rev-vdW-DF2 predicts that an ordered monolayer of the sulfonic acid C8H18O3S (R-SO3H → RSO3* + H*, R = octyl, H* on a surface anion) on alpha-phase Al2O3 with a clean exposed (0001) plane (3.41 molecules per nm², 2 per cell) (remark: this kind of calculation missed its lab check; such tilts were far too large) has a mean θ_tilt (tail axis to surface normal) of 51 deg.